DFT results

r2SCAN meta-GGA predicts that Zr2NbH6 (I4/mmm) has a ρ_calc of 5.96 g/cc, a signed distance to the hull of all other phases (positive above) of 1 meV/atom, a cohesive energy of 4.05 eV atom⁻¹ and an electronic DOS g(E_F) of 0.36 per eV per atom.

r²SCAN+rVV10 gives Pb3TiO5 (P2_1) a ρ_calc of 8.02 g/cc, a signed distance to the hull of all other phases (positive above) of 47 meV/atom and a cohesive energy of 5.13 eV atom⁻¹.

r²SCAN+rVV10 gives (ClOF2)(PF6) (Pna2_1) a ρ_calc of 2.83 g/cc, a signed distance to the hull of all other phases (positive above) of -29 meV/atom and a cohesive energy of 3.20 eV atom⁻¹.

r²SCAN+U gives TaVO4 (I4_1md) a ρ_calc of 7.38 g/cc and a signed distance to the hull of all other phases (positive above) of -46 meV/atom.

r2SCAN meta-GGA gives TiPt5Be4 (P4/mmm) a ρ_calc of 14.54 g/cc, a signed distance to the hull of all other phases (positive above) of -1 meV/atom, a cohesive energy of 5.67 eV atom⁻¹ and an electronic DOS g(E_F) of 0.22 per eV per atom.

r²SCAN+U gives HfV3O9 (C2) a ρ_calc of 4.49 g/cc and a signed distance to the hull of all other phases (positive above) of 70 meV/atom.

In experiments on Al4SiO8 (mullite, Pbam), the density is 3.096 g/cm³ (single crystal, 298 K). r2SCAN meta-GGA predicts that Al4SiO8 (C2/m) has a ρ_calc of 3.55 g/cc, a signed distance to the hull of all other phases (positive above) of 61 meV/atom and a cohesive energy of 6.40 eV atom⁻¹.

r2SCAN meta-GGA gives TiRh8 (I4/mmm) a ρ_calc of 11.60 g/cc, a signed distance to the hull of all other phases (positive above) of 41 meV/atom, a cohesive energy of 5.63 eV atom⁻¹ and an electronic DOS g(E_F) of 1.06 per eV per atom.

As measured, GeSeS (α) has a density of 4 g/cm³. r2SCAN meta-GGA predicts that GeSeS (I2_12_12_1) has a ρ_calc of 3.87 g/cc, a signed distance to the hull of all other phases (positive above) of 10 meV/atom and a cohesive energy of 3.47 eV atom⁻¹.

r2SCAN meta-GGA predicts that La5Sb4S (I4/m) has a ρ_calc of 6.03 g/cc, a signed distance to the hull of all other phases (positive above) of 20 meV/atom, a cohesive energy of 4.97 eV atom⁻¹ and an electronic DOS g(E_F) of 0.26 per eV per atom.

r²SCAN+rVV10 gives Zr5As2Te4 (C2/m) a ρ_calc of 6.80 g/cc, a signed distance to the hull of all other phases (positive above) of -7 meV/atom, a cohesive energy of 5.37 eV atom⁻¹ and an electronic DOS g(E_F) of 0.57 per eV per atom.

r2SCAN meta-GGA predicts that InV2O6 (C2/m) has a ρ_calc of 5.05 g/cc and a cohesive energy of 5.56 eV atom⁻¹.